Mo self-diffusion along the Σ17 (530)[001] symmetric tilt grain boundary in bcc Mo
functional: PBEsol
remark: the same calculation in r2SCAN missed its lab check
energy barrier for molybdenum-vacancy migration parallel to [001]: 1.07 eV
energy barrier for molybdenum-vacancy migration parallel to [3-50]: 1.07 eV
self-interstitial migration barrier along [001] (Mo): 0.75 eV